- an N vacancy with added O near the interface of Al2O3 on GaN(0001), 1.5 Å into the GaN from interface 1, the Ga face, (0001), of GaN against Al2O3: DFT-HSE06 (remark: one site in one model; a metastable level; this method missed its lab check) transition level above valence band of GaN (0/-1) 2.85 eV
- O vacancy with added H near the interface of SiO2 on the polar faces of GaN, 0.7 Å into the amorphous SiO2 from interface 1, the Ga face, (0001), of GaN against SiO2: DFT-r2SCAN (remark: one site in one model; includes a wider rearrangement of the stack; the same calculation in HSE06 missed its lab check) transition level above valence band of GaN (+1/-1) 1.98 eV